First-principles data

We ran PET-OMat-S (machine-learned potential) on a neutral Ti-on-Sb antisite in Ti10NiSnSb4 (space group #5) (pure-element reservoirs, 32-atom supercell) and found that its defect formation energy is 2.1 eV.
We ran DFT-PBEsol on a neutral vacant Ir site (11-fold site) in ZrIr (space group #11) (Ir-rich limit, 32-atom supercell) and found that its defect formation energy is 2.3 eV.